First-principles data

The (210) surface of Zr$_3$Si$_2$ (zirconium silicide) [P4/mbm, No. 127] was studied in DFT-r2SCAN, where its electron work function equals 3.73 eV.